## HfO$_2$ (polar orthorhombic, No. 29) doped with Sc and Mo on 12.5% and 6.25% of the cation sites respectively, zero external stress, one special quasi-random Hf$_{26}$Sc$_4$Mo$_2$O$_{64}$ cell, domain-wall-free switching with interchange of the spacer and polar layers
PBEsol results
remark: the same calculation in r2SCAN+rVV10 missed its lab check; another path to the same state is lower; real films switch at far lower fields
intrinsic switching field from the maximum slope of the energy path, forward: 11.7 MV/cm
intrinsic switching field from the maximum slope of the energy path, backward: 14.7 MV/cm

## reaction MoHCp(CO)3* + H* → MoCp(CO)3* + H2* on Mo(110) precovered with 11.4 H per nm², slab area 1.75 × 10⁻¹⁴ cm² per cell
optB88-vdW//rev-vdW-DF2 results
remark: the same calculation in rev-vdW-DF2 missed its lab check on clean surfaces' barriers; it may split as it lands; the barrier may be far too high, as the path may not begin at the reactant's lowest pose; only an estimate, as no saddle converged
activation energy relative to the separately adsorbed reactants: 0.87 eV

## non-crystalline Ga-Zn oxide of metal composition Ga:Zn = 1:1, O atom (bonded to 2 Ga and 2 Zn at 1.85 to 2.21 Å), no defects, quench #7
HSE06 on r2SCAN geometries results
remark: such values missed their lab check; a learned potential made the glass
¹⁷O quadrupolar coupling constant C_Q: 3.96 MHz

## monoclinic zirconium(IV) oxide [No. 14], titanium on the zirconium site neighboring a vacancy on the oxygen sublattice, charge 0, spin 1, on the O site with 3 Zr at a mean 2.09 Å, about C1 symmetry, nucleus: Ti with 6 O at 2.04 to 2.28 Å, part of the defect and with the most spin
PBEsol on HSE06 geometries results
remark: transition-metal guests' couplings missed their lab check; the orbital term is left out, and may be large
dipolar hyperfine constant T for ⁴⁷Ti (A∥ = a$_{iso}$ + 2T): 6.57 MHz

## moly disilicide [No. 139], niobium on the molybdenum site
optB86b-vdW on r2SCAN geometries results
remark: not checked against measurements; may not be converged with the cell's size
solution energy of Nb relative to bulk Nb and bulk Mo: 0.10 eV

## single palladium atom adsorbed on a suspended GaS monolayer
r2SCAN+rVV10+SOC results
remark: such values missed their lab check
charge-state transition level (0/+) referenced to the VBM: 0.26 eV
charge-state transition level (0/+) under the CBM: 2.54 eV
vacuum-referenced (+1/0) charge transition level: -6.23 eV

## InGaZnO$_4$ (amorphous, low density, 4.75 g/cm³), O atom (neighbours Ga at 1.84 Å (which has 5 O), Ga at 1.87 Å (5 O), In at 2.09 Å (4 O)), pristine structure from quench run 7, 1 eV line broadening, absolute energy scale set by the measured peak of ZnO
r2SCAN with half a core hole results
remark: such values missed their lab check; a learned potential made the glass
photon energy at which the O K-edge absorption cross section first reaches 0.25 Mb: 532.03 eV
center of mass of the O K-edge XAS spectrum between 528 and 548 eV: 539.47 eV
position of the 1st of 3 absorption peaks at the O K edge: 535.2 eV
O K-edge XAS peak position (peak 2 of 3): 539.8 eV
photon energy at the 3rd of 3 O K-edge absorption maxima: 544.9 eV

## (101) surface of α-cristobalite SiO$_2$ with 4.9 Q³ silanols per nm², reaction O-SiH3* + AcOH → O-SiH2(OAc)* + H2 (co-reactant's ligand exchange; following O-H* + SiH3(NiPr2) → O-SiH3* + HNiPr2; the grafted Si is bonded to one O of the surface), simulation box cross-sectional area: 1.63 nm2
transition-state theory on HSE06-D3(BJ)//r2SCAN+rVV10 results
remark: r2SCAN+rVV10 missed its lab check on barriers
log10 of the number of barrier crossings per second per free site from the gas at 1 Torr and 100 °C: -4.8
log10 of the number of barrier crossings per second per free site from the gas at 1 Torr and 200 °C: -3.9
log10 of the number of barrier crossings per second per free site from the gas at 1 Torr and 300 °C: -3.3
log10 of the number of barrier crossings per second per free site from the gas at 1 Torr and 400 °C: -2.9
lg(k/s⁻¹) for passage over the barrier from the adsorbed state at 100 °C: -3.6
lg(k/s⁻¹) for passage over the barrier from the adsorbed state at 200 °C: -0.4